- AlNi₂ (I4/mmm): DFT (PBEsol) atomic volume 11.2 Å³/atom
- CsNaAg₂Se₂ (P-3m1): DFT (PBEsol) atomic volume 25.9 Å³/atom
- CaRuO4 (I41/a): DFT (PBEsol) atomic volume 12.7 Å³/atom
- SnS₂ (Ibam): r2SCAN+rVV10 atomic volume 29.0 Å³/atom
- V₂Sn (I4/mmm), +1% isotropic strain within the (100) plane: PET-OMat-S (machine-learned potential) atomic volume 16.1 Å³/atom
- TiFeCoSi (F-43m): r2SCAN meta-GGA atomic volume 11.5 Å³/atom
- CaGe₄O₉ (C2), -1% isotropic strain within the (010) plane: MACE-MPA-0 (machine-learned potential) atomic volume 12.5 Å³/atom
- HfZn3 (P4/mmm): r2SCAN+SOC atomic volume 15.8 Å³/atom
- InGaN₂ (R-3m), external pressure of 6 GPa: GFN1-xTB (tight binding) atomic volume 12.0 Å³/atom
- Cu3Au-type Cu₃Pt: EAM (force field) atomic volume 11.8 Å³/atom
- SrMgNiGa (R3m): r2SCAN meta-GGA atomic volume 23.2 Å³/atom
- NaB₂NbO₆ (R-3): r2SCAN+D3(BJ)-ATM atomic volume 10.8 Å³/atom
- AlBNAs (R3m), -2% isotropic strain within the (11-20) plane: r2SCAN meta-GGA atomic volume 12.0 Å³/atom
- Ag2CdSe4 (I41/a), at 6 GPa: HSE06 hybrid DFT atomic volume 21.1 Å³/atom
- MgV₂Rh₃ (P4/mmm): optB88-vdW atomic volume 14.2 Å³/atom
- Zr₄AlAsN₂ (P-6m2): SCAN atomic volume 16.1 Å³/atom